Computed values

Calculations on the (130) facet of PdPt<sub>5</sub> in Cmmm with r2SCAN meta-GGA yield an electron work function of 5.30 eV.
Calculations on NaLi4Mg4Zn6Al5Te20 in I-4 with derived from HSE06, and from the study of doping limits (r2SCAN, against HSE06's band edges) yield a separation of the n-type and p-type Fermi-level pinning energies of 0.68 eV.
With r2SCAN meta-GGA, we obtain for Sr<sub>2</sub>InN in Cmcm a volume of 26.1 Å^3/atom.
With r2SCAN meta-GGA, we obtain for the (100) facet of barium nitridoborate in Pm-3m (remark: may be polar) a surface energy per unit area of 0.84 J m⁻².
With r2SCANh, we obtain for TlAg<sub>16</sub>Ga<sub>7</sub>B<sub>8</sub>O<sub>32</sub> in I-4 a calculated E<sub>g</sub> of 1.24 eV.
With r2SCAN+D4, we obtain for the (10-10) facet of GaSiSe in P6<sub>3</sub>mc a surface energy per unit area of 0.93 J m⁻².
With the study of a defect (r2SCAN+rVV10, against HSE06's band edges, with one trapped carrier's self-interaction removed), we obtain for Bi-site Pb in La<sub>3</sub>Bi<sub>5</sub>O<sub>8</sub>I<sub>4</sub>Cl<sub>4</sub> in Cmm2 a defect formation energy at mid-gap under the most favorable growth conditions of 0.26 eV.
Calculations on Cu<sub>21</sub>Mn<sub>3</sub>Si<sub>3</sub>O<sub>12</sub>(PO<sub>4</sub>)<sub>5</sub> in P1 with HSE06 hybrid DFT yield a calculated E<sub>g</sub> of 1.73 eV.
Calculations on Mg<sub>4</sub>Be<sub>7</sub>SiTe<sub>12</sub> in P1 with HSEsol yield a ΔH<sub>f</sub> of -0.53 eV atom⁻¹.
With r2SCAN meta-GGA, we obtain for NiZr<sub>8</sub>As<sub>4</sub>Te<sub>8</sub> in R3m a ΔH<sub>f</sub> of -1.11 eV atom⁻¹.
Calculations on Nb<sub>2</sub>PdSe<sub>6</sub> in Cmc2<sub>1</sub> with r2SCAN+rVV10 yield a calculated E<sub>g</sub> of 0.00 eV.
With a learned potential, on a structure that the potential relaxed and DFT didn't, we obtain for Sr<sub>8</sub>Sn<sub>7</sub>TeO<sub>24</sub> in P-1 a volume after relaxation with a machine-learning interatomic potential instead of DFT of 13.20 Å^3/atom, an energy of formation ΔE<sub>f</sub> from a machine-learned interatomic potential at the geometry optimized with that potential rather than DFT of -2.515 eV atom⁻¹ and an energy relative to competing phases from a machine-learning potential, on a geometry optimized with the potential but not with DFT of 42 meV atom⁻¹.
With r2SCAN meta-GGA, we obtain for Ba<sub>2</sub>Sc<sub>8</sub>Mg<sub>7</sub>Zr<sub>16</sub>C<sub>19</sub> in P-3m1 a magnetization M of 0.00 μB per atom.
With r2SCAN meta-GGA, we obtain for Sc<sub>3</sub>Nb<sub>2</sub>InB<sub>8</sub>Sb in P3m1 a ΔH<sub>f</sub> of -0.80 eV atom⁻¹.
Calculations on Mg<sub>7</sub>Ge<sub>9</sub>O<sub>24</sub> in P1 with r2SCAN meta-GGA yield a volume of 11.5 Å^3/atom.
Calculations on LuFe<sub>2</sub>SiC in Cmcm (compare: elements) with DFT-LDA yield a LDA equilibrium volume of 11.96 Å^3/atom, an E<sub>form</sub> calculated within the LDA of -0.623 eV atom⁻¹ and a largest atomic magnetic moment in the local density approximation of 0.00 Bohr magnetons.
Calculations on CsGaTiO<sub>4</sub> in Pna2<sub>1</sub> with HSE06 hybrid DFT yield a calculated E<sub>g</sub> of 6.05 eV.
Calculations on WFeAs4 in P21/c with DFT-LDA yield an incompressibility of 153 GPa.
Calculations on Ba<sub>4</sub>La<sub>8</sub>Zn<sub>3</sub>FeO<sub>20</sub> in P-42m with r2SCAN+U yield a volume of 15.4 Å^3/atom.
With r2SCAN meta-GGA, we obtain for the (001) facet of BaLaScOsSiO<sub>3</sub> in P4/nmm a surface energy per unit area of 0.62 J m⁻².
With HSE06 hybrid DFT, we obtain for MgMoN<sub>2</sub> in R3m a calculated E<sub>g</sub> of 1.11 eV.
Calculations on CaY<sub>7</sub>Ag<sub>2</sub>GeSi<sub>6</sub>As<sub>3</sub> in Cm with r2SCAN meta-GGA yield a volume of 22.3 Å^3/atom.
With r2SCAN meta-GGA, we obtain for the (0001) facet of Ti<sub>2</sub>V<sub>2</sub>AlC<sub>3</sub> MAX phase a surface energy per unit area of 2.44 J m⁻².
With r2SCAN+rVV10, we obtain for InBO3 in Cmcm a magnetization M of 0.00 μB per atom.
With r2SCAN+rVV10, we obtain for Sr<sub>12</sub>Ca<sub>4</sub>BiAs<sub>3</sub>Te<sub>10</sub> in R3m an incompressibility of 37 GPa.
With r2SCAN+rVV10, we obtain for the (10-14) facet of Y<sub>2</sub>Mg<sub>2</sub>Si<sub>2</sub>Te in R3m (remark: may be polar) a surface energy per unit area of 0.97 J m⁻².
Calculations on Ti29N35 in I4/m with r2SCAN meta-GGA yield a density of 4.85 g cm⁻³, a formation energy with respect to competing phases of 28 meV atom⁻¹, a cohesive energy E<sub>c</sub> of 6.52 eV atom⁻¹ and an electronic DOS g(E<sub>F</sub>) of 0.30 per eV per atom.
With HSE06 hybrid DFT, we obtain for Li2MgCl4 in Imma a calculated minimum vertical gap between the valence and conduction bands of 6.93 eV.
With r2SCAN meta-GGA, we obtain for MnCo3NiAl5 in R3m a ΔH<sub>f</sub> of -0.48 eV atom⁻¹.
With r2SCAN meta-GGA, we obtain for the (001) surface of Zn4GaAl5S12 in P1 (remark: may be polar) a surface energy per unit area of 0.60 J m⁻².
With r2SCAN meta-GGA, we obtain for Co<sub>5</sub>Ga<sub>4</sub>Ge in P2<sub>1</sub>2<sub>1</sub>2<sub>1</sub> a density of 8.77 g cm⁻³, a formation energy with respect to competing phases of 54 meV atom⁻¹, a cohesive energy E<sub>c</sub> of 4.00 eV atom⁻¹ and an electronic DOS g(E<sub>F</sub>) of 0.51 per eV per atom.
With r2SCAN meta-GGA, we obtain for hexagonal ZrP in P63/mmc a density of 5.42 g cm⁻³, a formation energy with respect to competing phases of -266 meV atom⁻¹, a cohesive energy E<sub>c</sub> of 6.10 eV atom⁻¹ and an electronic DOS g(E<sub>F</sub>) of 0.31 per eV per atom. When it is measured, the density is 5.57 g/cm³ (β, X-ray).